Simulation summary

## orthorhombic ordered Hf1.5Ti0.5CrSi2 (No. 38), uniaxially strained by +2% along [100]
r2SCAN meta-GGA results
electronic density of states near the Fermi level (within about 0.2 eV): 0.496 states/eV per atom
strain energy per atom: 3.793 meV/atom
tension-positive uniaxial stress: 3.952 GPa

## SiH3F2NOS (P-1), at 0.5 GPa
HSE06+D3 results
computed direct band gap: 7.319 eV

## monoclinic ZrSeTe (No. 12), uniaxially strained by +1.6% along [010]
r2SCAN+D3(BJ) results
a: 14.39 Å
cell parameter along the b axis: 3.954 Å
cell parameter along the c axis: 6.708 Å
mass per unit volume: 5.736 g/cm^3
avg. NN distance r_NN: 2.757 Å
distance from zirconium to the closest atom in its first coordination shell: 2.682 Å

## Y3PdZn2 (P4/mmm)
PET-OMat-S (machine-learned potential) results
mean atomic volume: 22.4 Å^3/atom